Simulation summary

a trigonal Ag$_{3}$O(10$\bar{1}$0) slab (P$\bar{3}$1m) was studied in DFT-r2SCAN, where its surface energy per unit area equals 0.86 J/m^2.
hexagonal Ti$_{2}$CSe (P6$_{3}$/mmc) was studied in DFT-r2SCAN, where its G equals 125 GPa and its modulus of elasticity equals 302 GPa.
trigonal Ca$_{2}$SrO$_{3}$ (P$\bar{3}$m1) was studied in r2SCAN0, where its ε$_{s}$ equals 13.7.
tetragonal AlCd$_{2}$AgTe$_{4}$ (I$\bar{4}$) was studied in DFT-r2SCAN, where its calculated density equals 5.49 g/cm^3, its energy relative to competing phases equals 6 meV per atom and its cohesive energy E$_{c}$ equals 2.71 eV/atom.
NaAuIn2 (Cmcm) was studied in DFT-r2SCAN, where its ΔH$_{f}$ equals -0.39 eV/atom.
Ta2C (Pbcn) was studied in r2SCAN, intrinsic part, bands filled at 300 K, where its r2SCAN spin Hall conductivity with spin polarization parallel to the spin current equals 63 ħ/e S/cm and its intrinsic spin Hall conductivity calculated with r²SCAN equals -1044 ħ/e S/cm.
Within DFT-r2SCAN, tetragonal ZnHgMg$_{2}$S$_{4}$ (I$\bar{4}$2m) is found to have a bulk modulus B of 63 GPa.
YZr2N3 (I4/mmm) was studied in DFT-r2SCAN, where its transparency bandwidth above the lowest plasmon energy equals 0.17 eV, its width of the photon-energy interval showing hyperbolic behaviour equals 0.00 eV, its C*$_{ab}$ equals 79, its L* equals 88, its CIELAB red–green component equals -7 and its CIE 1976 colour parameter b* equals 79.
BaCaAg (P21/c) was studied in DFT-r2SCAN, where its calculated density equals 4.14 g/cm^3, its energy relative to competing phases equals 32 meV per atom, its cohesive energy E$_{c}$ equals 2.51 eV/atom and its density of states at the Fermi level equals 0.95 per eV per atom.
a triclinic Au$_{2}$Ag$_{6}$Pd$_{3}$(12$\bar{2}$) slab (P$\bar{1}$) was studied in DFT-r2SCAN, where its surface energy per unit area equals 1.06 J/m^2.
monoclinic USrBa$_{2}$O$_{6}$ (P2$_{1}$/c) was studied in r2SCANh, where its theoretical bandgap equals 3.58 eV.
an orthorhombic ScBi$_{2}$S$_{4}$Br(100) slab (Pnma) was studied in r2SCAN+rVV10, where its surface energy per unit area equals 0.39 J/m^2.
Within r2SCAN with spin-orbit coupling, K3BiO3 (P213) is found to have a r2SCAN spin splitting at the valence band maximum of 4 meV, a spin splitting at the bottom of the conduction band with the r2SCAN meta-GGA of 28 meV, a linear-in-k spin-splitting parameter of the conduction band edge from r²SCAN of 0.00 eV Å, a relative weight of the Rashba component in the r2SCAN conduction-band-edge spin texture of 0.00 % and a valley splitting Δ$_{v}$ of the valence band edge at the r²SCAN level of 4 meV.
Within DFT-HSE06, sulvanite-type TaCu$_{3}$Te$_{4}$ is found to have a theoretical direct band gap of 2.25 eV.
Within time-dependent r2SCAN, Ca3RuO6 (R-3) is found to have an energy loss at the strongest EEL peak by time-dependent density functional theory of 36.7 eV.
SrGaGe (P63/mmc) was studied in DFT-r2SCAN, where its ρ(300 K) for 8 nm × 8 nm wire (r2SCAN, SOC-corrected where applicable) equals 90.2 micro-ohm cm, its Drude momentum relaxation time of electrons at 300 K in r2SCAN, with any spin-orbit coupling correction included equals 5.7 fs, its phonon contribution to the electrical resistivity at 77 K (Ziman formula) equals 21.49 micro-ohm cm, its r²SCAN intraband plasma frequency with spin-orbit coupling correction, if any equals 2.86 eV, its (1/ρ)(dρ/dT) of the phonon-limited resistivity at 300 K in r2SCAN with any SOC correction equals 0.346 % per K and its maximum-to-minimum directional resistivity ratio from r2SCAN with any spin-orbit coupling correction equals 1.86.